DFT results

[DFT-r2SCAN] AuPtSb (space group C2/m): mean interband ε2 from 800 to 2500 nm = 53
[DFT-r2SCAN] La2Ag3Al4Sn (space group P-4m2): unscreened plasma energy of free electrons = 4.33 eV, least unscreened plasma energy over polarisations = 2.98 eV, lowest plasmon = 12.34 eV, plasmonic quality −ε1/ε2 at 633 nm = 0.13, sunlight absorbed by an opaque piece = 42 %, daylight through a 10 nm film = 22 %
[DFT-r2SCAN] MnScSi (space group P4/nmm): quadrupole coupling size (Mn) = 8.40 MHz, highest NQR line (Mn) = 2.52 MHz, field gradient Vzz (Si) = 0.02 ×10²¹ V/m²
[DFT-r2SCAN] Ca2GaSn2 (space group C2/m): unscreened plasma energy of free electrons = 2.39 eV, least unscreened plasma energy over polarisations = 2.32 eV, lowest plasmon = 12.61 eV, sunlight absorbed by an opaque piece = 47 %, daylight through a 10 nm film = 21 %, width of hyperbolic range = 0.00 eV
[DFT-r2SCAN] Sc5Si3 (space group I4/mcm): magnetic moment = 0.24 μB/atom
[r2SCAN+rVV10] CH3LaO7S (space group P43): distance to the next valence band = 0.02 eV
[DFT-r2SCAN] Ir4Ru3Fe (space group C2/m): mean Bader charge (Fe) = 0.68 e, mean Bader charge (Ru) = 0.15 e, mean Bader charge (Ir) = -0.28 e
[DFT-r2SCAN] RbCON4H (space group P-1): shear modulus = 7.7 GPa, Young's modulus = 20.3 GPa, Poisson ratio = 0.32, density = 2.53 g/cm³, hydrostatic bulk modulus = 12.6 GPa, universal anisotropy index = 9.5
[r2SCAN+U] VGaO3 (space group Cmcm): magnetic moment = 0.00 μB/atom
[r2SCAN+rVV10] ScIBr (space group P21/m): hole mass (along b) = 0.59 m_e, hole mass (at 17° from a) = 17 m_e, hole mass (at 17° from the normal to the ab plane) = 31 m_e
[DFT-r2SCAN] ScBiNa2O4 (space group P2/m): volume = 13.3 Å³/atom
[r2SCAN+rVV10] Al2Mg2Se4S (space group P-3m1): hole mass (in the ab plane) = 1.1 m_e
[r2SCAN+rVV10] FrHCl6 (space group C2/m): electron mass (at 14° from [10−1]) = 2.3 m_e, electron mass (at 19° from [101]) = 27 m_e
[DFT-r2SCAN] Sc8PTe3S3 (space group R-3m): electrons per atom (filled shells, Te 5p) = 4.7, band centre from the Fermi level (filled shells, Te 5p) = -4.02 eV, electrons per atom (filled shells, S 3p) = 4.7, band centre from the Fermi level (filled shells, S 3p) = -5.68 eV
[r2SCAN+rVV10] HgBiN (space group C2/m): states at the Fermi level per eV per atom of its element (Bi 6s) = 0.002, states at the Fermi level per eV per atom of its element (Bi 6p) = 0.076, states at the Fermi level per eV per atom of its element (Hg 5d) = 0.004, states at the Fermi level per eV per atom of its element (N 2p) = 0.003
[DFT-r2SCAN] PbCu2SiS4 (space group P3221): mean Bader charge (Pb) = 1.18 e, mean Bader charge (Cu) = 0.53 e, mean Bader charge (Si) = 2.65 e, mean Bader charge (S) = -1.22 e
[r2SCAN+U] PbFeB2O6 (space group R-3): states at the Fermi level per eV per atom of its element (Pb 6s) = 0.18, states at the Fermi level per eV per atom of its element (Pb 6p) = 0.001, states at the Fermi level per eV per atom of its element (Fe 3d) = 0.014, states at the Fermi level per eV per atom of its element (B 2p) = 0.004, states at the Fermi level per eV per atom of its element (O 2p) = 0.059
[DFT-r2SCAN] Ru4Mg17La2 (space group I-42m): density = 3.69 g/cm³
[DFT-r2SCAN] PtLa3 (space group Cmcm): nearest neighbours (La–Pt) = 2.98 Å
[r2SCAN+rVV10] ZrLa3Sb5 (space group P63/mcm): states at the Fermi level per eV per atom of its element (La 5d) = 0.21, states at the Fermi level per eV per atom of its element (La 4f) = 0.075, states at the Fermi level per eV per atom of its element (Zr 4d) = 0.45, states at the Fermi level per eV per atom of its element (Sb 5s) = 0.009, states at the Fermi level per eV per atom of its element (Sb 5p) = 0.34
[r2SCAN+rVV10] tetragonal K2TeBr6: electron effective mass = 0.64 m_e
[r2SCAN shifted to the HSE06 gap] triclinic Cr2Rb2O7 (space group P-1): refractive index at long wavelengths = 1.86, electronic permittivity = 3.47, refractive index at 589 nm = 1.92, birefringence at long wavelengths = 0.074, birefringence at 589 nm = 0.081, Abbe number = 19 [lab value: Cr2Rb2O7 (phase not stated): refractive index 1.74 (at 589 nm, middle principal value)]
[DFT-HSE06] FeGa2Se4 (space group P-42m): calculated least direct gap = 2.09 eV
[DFT-r2SCAN] TbRuSi (space group Pnma): formation energy = -0.88 eV/atom
[r2SCAN+rVV10] SbSe (space group C2/m): volume = 29.5 Å³/atom
[DFT-r2SCAN] CuLaSrO4 (space group I4mm): bulk over shear modulus = 1.86, longitudinal sound speed = 6.28 km/s, transverse sound speed = 3.51 km/s, mean sound speed = 3.91 km/s, Debye temperature = 494 K, minimum lattice thermal conductivity = 1.3 W/(m K)
[r2SCAN+rVV10] Ca2TeSe (space group R-3m): mean Bader basin volume (Ca) = 14.3 Å³, mean Bader basin volume (Te) = 46.6 Å³, mean Bader basin volume (Se) = 39.9 Å³
[DFT-r2SCAN] LaPt3B (space group Imma): states at the Fermi level = 0.57 per eV per atom
[DFT-r2SCAN] Al4Pd3Ir (space group R3): states at the Fermi level per eV per atom of its element (Ir 5d) = 0.52, states at the Fermi level per eV per atom of its element (Pd 4d) = 0.20, states at the Fermi level per eV per atom of its element (Al 3p) = 0.36
[r2SCAN+rVV10] CdMg3I8 (space group R-3m): energy above hull = 3 meV/atom, cohesive energy = 2.62 eV/atom, density = 4.77 g/cm³, formation energy with spin-orbit coupling = -1.074 eV/atom
[DFT-r2SCAN] Co9Sc2Ca (space group R-3m): magnetisation = 0.93 T, spin polarisation at Fermi level = -58 %
[DFT-r2SCAN] SnGaZr2 (space group P21/m): resistivity times mean free path along worst axis = 39.7 ×10⁻¹⁶ Ω m²